{"formula": "Y4SiO8", "sg": "C2/m", "xc": "mBJ", "remark": "doubtful", "direction-averaged hole mass mh (harmonic mean) [m₀]": 6.936}
{"formula": "Pb3Sn3S4Se2", "sg": "P3m1", "xc": "HSE06", "direction-averaged hole mass mh (harmonic mean) [m₀]": 0.149}
{"formula": "orthorhombic divanadium pentoxide", "sg": "Pmmn", "xc": "r2SCAN+D3(BJ)", "remark": "doubtful", "direction-averaged hole mass mh (harmonic mean) [m₀]": 2.497}
{"formula": "hexagonal perovskite barium nickel trioxide", "xc": "PBEsol", "direction-averaged hole mass mh (harmonic mean) [m₀]": 2.026}
{"formula": "C2CdN2", "sg": "P4_2/mnm", "xc": "GLLB-SC", "direction-averaged hole mass mh (harmonic mean) [m₀]": 1.238}
{"formula": "ZrSi3C4", "sg": "Amm2", "xc": "MN15-L", "direction-averaged hole mass mh (harmonic mean) [m₀]": 1.244}
{"formula": "anti-La2O3-type trimagnesium dinitride", "case": "under biaxial strain of +3% in the (11-20) plane", "xc": "TM", "direction-averaged hole mass mh (harmonic mean) [m₀]": 0.360, "strain energy Es [meV per atom]": 12.19, "average in-plane stress (tensile positive) [GPa]": 5.648}
{"formula": "xenon(IV) fluoride", "sg": "I4/m", "xc": "mBJ", "remark": "doubtful", "direction-averaged hole mass mh (harmonic mean) [m₀]": 8.359}
{"formula": "K2NiF4-type distrontium stannate", "sg": "I4/mmm", "case": "at 3 GPa", "xc": "r2SCAN", "direction-averaged hole mass mh (harmonic mean) [m₀]": 1.366, "median ħω of optical transitions [eV]": 9.671}
{"formula": "zirconium(IV) molybdate", "sg": "P-3m1", "case": "uniaxial [1-100] strain of -1%", "xc": "r2SCAN+D3(BJ)", "remark": "doubtful: it relaxed to a cell whose proportions differ from the given one's by over 8%", "direction-averaged hole mass mh (harmonic mean) [m₀]": 2.951, "strain energy Es [meV per atom]": -1.599, "stress along the uniaxial loading direction (positive for tension) [GPa]": 1.573}
{"formula": "cadmium hafnate", "sg": "R-3", "case": "cell parameters taken from CaHfO3", "xc": "PBEsol", "remark": "doubtful", "direction-averaged hole mass mh (harmonic mean) [m₀]": 1.899}
{"formula": "ordered HfSn0.5Si0.5O4", "sg": "P2/m", "xc": "PBEsol", "direction-averaged hole mass mh (harmonic mean) [m₀]": 1.831}